First-principles data

Within r²SCAN, an interstitial Ru atom (Ruᵢ) in Si₂CN₄ (space group No. 41) (remark: the spin is unsure; a lower state may be missing) is found to have a Ru site-projected magnetic moment inside the PAW augmentation sphere, defect charge +3 of 0.79 μ_B, a Ru site-projected magnetic moment inside the PAW augmentation sphere, defect charge +1 of 0.73 μ_B and a Ru site-projected magnetic moment inside the PAW augmentation sphere, defect charge -3 of 0.59 μ_B.